Simulation summary

r2SCAN+rVV10 gives the reaction BH2* + H* → BH* + H2(g) (elimination from an adsorbed fragment; the group's H leaves with the other site's H) at the two atoms of one dimer (Si-BH2 and Si-H) on otherwise H-passivated Si(001)-2×1 surface (cell cross-section 2.36 nm² parallel to the surface) an E_ZPE(TS) − E_ZPE(initial state) of -0.13 eV. r2SCAN+rVV10 predicts that the etch step (*CH2)SiF2(CH3) + HCl(g) → *CH3 + SiClF2(CH3)(g) (HCl breaking the last Si-C back bond) on α-cristobalite SiO2(101) with 4.9 single silanols per nm² (1.63 nm² cell) has a zero-point energy correction to the barrier relative to the adsorbed reactant of 0.02 eV, a zero-point vibrational energy (ZPVE) contribution to the transition state energy relative to isolated reactants of 0.08 eV, a ZPE(adsorbed reactant state) − ZPE(separated reactants) of 0.06 eV and a ZPE(separated products) − ZPE(separated reactants) of 0.10 eV. r2SCAN+rVV10 gives the reaction SiH2Cl2(g) → SiHCl2* + H* (dissociative adsorption) at the two atoms of one dimer (bare Ge and bare Ge) on clean Si0.5Ge0.5(001)-(2×1), coherently strained to the Si lattice constant (−2.0%) (cell cross-section 2.36 nm² parallel to the surface) (remark: one random arrangement of the alloy) a ZPE correction to the activation barrier, relative to the adsorbed state of -0.05 eV, a zero-point vibrational energy (ZPVE) correction to the TS energy, relative to the separated reactants of -0.04 eV, a change in the pre-reaction adsorption energy on including ZPE of 0.01 eV and a ZPE correction to the reaction energy, separated reactants → product of 0.00 eV.